First-principles data

[PBEsol+SOC] Mn₅Pt (space group Cmmm) (remark: doubtful: the run may have ended in a false, metastable or unconverged electronic or spin state): magnetization M = 0.36 μB/atom
[SCAN] CrIr₃ (space group Pm3̄m), +3% uniaxial strain along [111], other dimensions held: magnetization M = 0.36 μB/atom
[LDA] FeNiO₃ (space group R3̄): magnetization M = 0.09 μB/atom
[LDA] CoTe₄Zn₃ (space group P4̄2m): magnetization M = 0.00 μB/atom
[HSE06] Ni4SnSiO8 (space group F-43m), at 4 GPa: magnetization M = 0.57 μB/atom
[RS-DDH] BrF₅MnRb₂ (space group I4mm): magnetization M = 0.33 μB/atom
[AM05] As₂BaMn₂O (space group P4/mmm): magnetization M = 0.00 μB/atom
[HSE06] Co₄GaHf₃ (space group Im3̄m): magnetization M = 0.39 μB/atom
[vdW-DF-cx] Lu3Ni2O6 (space group I4/mmm), on the lattice of La3Ni2O6 (remark: doubtful): magnetization M = 0.02 μB/atom
[r2SCAN] Fe₅In (space group P3̄m1): magnetization M = 2.18 μB/atom
[HLE17] Ta2VC (space group P63/mmc), on the lattice of Ta2AlC: magnetization M = 0.54 μB/atom
[WC] Co₂GaTa (space group Fm3̄m): magnetization M = 0.50 μB/atom